Simulation summary

LDA run on Y3Al2 (P4_2/mnm), -1.2% uniaxial deformation along [001] finished: mean density of states in a window of roughly ±0.4 eV centred on EF = 1.171 states/eV per atom, strain energy Es = 0.949 meV per atom, applied uniaxial stress (σ > 0 for tension) = -1.006 GPa